DFT results

Crystal  System  Theory  Remark  Result
elementary step CF<sub>2</sub>* → CF* + F* on C-covered Ru(0001) with 3.9 preadsorbed C atoms per nm²  surface cell area 1.02 nm²  RPBE//rev-vdW-DF2  the search may have missed a lower arrangement of the layer  activation barrier from the adsorbed reactant 0.28 eV; reverse activation barrier from the separately adsorbed products 0.83 eV; energy of the transition state less that on the clean surface, both relative to the gas 0.27 eV
the reaction CH3OH* → CH2OH* + H* on Mo(110) precovered with 7.1 F per nm²  1.12 nm² cell  r²SCAN+rVV10//rev-vdW-DF2  the same calculation in rev-vdW-DF2 missed its lab check on clean surfaces' barriers; the barrier may be too high, as the path starts above the reactants' lowest state; the layer rearranges into a higher form than its reference, and a lower one may exist  activation barrier from the adsorbed reactant 1.03 eV; energy of the transition state less that on the clean surface, both relative to the gas 0.17 eV